Simulation summary

the pyrochlore lutetium stannate (331) surface was studied in DFT (r2SCAN) (remark: may be polar), where its surface energy equals 1.52 J/m2.